the gas-phase reaction B(OEt)3 + HF → BF(OEt)2 + EtOH
functional: PBE0-D3(BJ)
remark: not checked against measurements
enthalpy change of the reaction at 298 K: -11.6 kJ/mol
reaction entropy ΔS_r (298 K, 1 bar): 47 J/(mol K)